First-principles data

Rh_Mo defect 3.1 Å beneath the Si-terminated surface of tetragonal MoSi$_{2}$(112) by rev-vdW-DF2 (remark: this method missed its lab check on pure metals) -> E$_{sub}$ (Rh replacing Mo, solid Rh and Mo as references) 0.19 eV, ΔE$_{seg}$ (this site minus the equivalent site at 5.0 Å depth) -0.27 eV
SiH$_{3}$ on Ti$_{5}$Si$_{3}$(0001) with mixed Si/Ti termination, slab area 1.44 × 10⁻¹⁴ cm² per cell by rev-vdW-DF2 -> Φ(θ = 4.2 nm⁻²) 4.58 eV, Δq$_{Bader}$ per adsorbate (mean, negative for electron gain) at 4.2 nm⁻² -0.57 e, Φ(θ = 5.6 nm⁻²) 4.46 eV, Δq$_{Bader}$ per adsorbate (mean, negative for electron gain) at 5.6 nm⁻² -0.51 e
Mg-substituted polar orthorhombic HfO$_{2}$ with Mg on 3.12% of cation sites and 1.56% of the O sites vacant to compensate it, epitaxially strained to the (001) plane of the polar phase at 0% biaxial strain, in its own lowest-energy orientation, single Hf$_{31}$MgO$_{63}$ SQS by r2SCAN+rVV10 -> average volume per cation 33.10 Å^3, average in-plane normal stress, (σ$_{1}$ + σ$_{2}$)/2, tension positive 0.0 GPa
free-standing Hf$_{0.5}$Zr$_{0.5}$O$_{2}$ slab (parent phase: antipolar orthorhombic Pbca, orientation: (010), cation layers: 8), indices based on a 10.0 × 5.2 × 5.1 Å unit cell, layered Hf/Zr ordering, bare surfaces by r2SCAN+rVV10 (remark: not checked against measurements) -> cation layer 7–8 spacing (numbering from the higher-E$_{vac}$ side) 2.553 Å
vitreous SiO$_{2}$, reaction Si-O + H2O → Si-OH + H-O of one molecule with one Si-O bond, one bond chosen as representative, 1.63 Å long, coordination 4 O at the attacked Si and 2 Si at the leaving O, angle at that O 142° by rev-vdW-DF2 on r2SCAN+rVV10 geometries (remark: not checked against measurements; a learned potential made the glass) -> pre-reactive complex energy relative to the separated reactants (free molecule and empty glass) -0.37 eV
gaseous CH2C≡CH, name: propargyl radical by PBE0-D3(BJ)//ωB97X-D3(BJ) -> ionization energy (adiabatic) 8.78 eV
Ru(0001) slab with an ordered (2×2) overlayer of O adatoms in threefold hcp positions (¼ monolayer), surface Ru atom (bonded to H, O and 9 Ru, and to B of the adsorbate; 1.0 Å below the adsorbate-free surface's top heavy atom; one of 2 alike) beside reacted B2H6 (split into B2H5 (on Ru) and H (on Ru)), adsorbed at an areal density of 0.99/nm² by PBEsol ΔSCF on r2SCAN+rVV10 geometries (remark: its lab check passed, but had no case like this; other products may be lower) -> Ru 3d5/2 core-level binding energy relative to E$_{F}$ (calibrated against one experimental peak) 280.24 eV, ΔBE(Ru 3d5/2) vs. the substrate peak 0.24 eV
*CHNCH → *CHNC + *H over Ir(111) by rev-vdW-DF2 -> C-H bond length in the transition state (breaking bond) 1.48 Å, ν$_{imag}$ of the transition state (magnitude, slab frozen) 715 cm^-1, net QTAIM charge on the adsorbate in the transition state -0.39 e, zero-point energy correction to the forward activation energy -0.16 eV
4H-silicon carbide, Si-site Co, 4H polytype, charge -1, spin 2, on the hexagonal site of Si, about Cs symmetry, nucleus: Si with 4 C at 1.84 to 1.90 Å, 3.08 Å from the atom with the most spin by DD-PBE0 on HSE06 geometries (remark: the ground state is unsure) -> spin density integrated over the atom's Voronoi cell 0.019 electrons
isolated neutral H–Sr atom pair, lowest-energy electronic solution found, head-on encounter, energy as E$_{CM}$ by scalar-relativistic LDA (remark: not checked against measurements) -> r$_{min}$(E = 1 eV) 1.405 Å, r$_{min}$(E = 3 eV) 1.273 Å, r$_{min}$(E = 10 eV) 1.029 Å, r$_{min}$(E = 30 eV) 0.768 Å, r$_{min}$(E = 100 eV) 0.515 Å, r$_{min}$(E = 300 eV) 0.3201 Å
(10$\bar{1}$0) surface of fluorinated wurtzite-type ZnO, 11.9 F atoms/nm², reaction Zn(Me2amd)2* → Zn vacancy + Zn(Me2amd)2(g) (Me2amd = N,N'-dimethylacetamidinate) at a top Zn atom (originally bonded to 4 F and 1 O), periodic surface cell, 1.34 nm² in area by HSE06-D3(BJ)//r2SCAN+rVV10 (remark: not checked against measurements; the surface is metastable, as it has a lower form) -> E$_{des}$(etch product) 3.36 eV
Si (silicon), complex of an interstitial O atom and substitutional S, charge +2, Cs symmetry, atom: the defect's O, with 2 Si as neighbours by DFT-r2SCAN -> on-site force constant along the stiffest axis (all other atoms fixed) 58.0 eV/Å², on-site force constant along the intermediate principal axis (all other atoms fixed) 4.58 eV/Å², smallest eigenvalue of the on-site force-constant matrix with all other atoms held fixed 1.58 eV/Å²